{"formula": "Fe3Co4Ni5", "sg": "P2/m", "case": "neutral Fe-on-Co antisite (next to 1 Co, 4 Fe and 7 Ni), 24-atom cell", "xc": "DFT-PBEsol", "avg. 1NN radial relaxation around the defect (+ outward, − inward) [Å]": 0.010, "maximum atomic displacement in the host lattice [Å]": 0.024}
{"formula": "tetragonal CrHfPt6", "sg": "P4/mmm", "case": "neutral Cr-on-Pt antisite defect (CrPt) (next to 4 Hf and 8 Pt), periodic cell with 32 atoms", "xc": "DFT (r2SCAN)", "avg. 1NN radial relaxation around the defect (+ outward, − inward) [Å]": -0.016, "maximum atomic displacement in the host lattice [Å]": 0.061}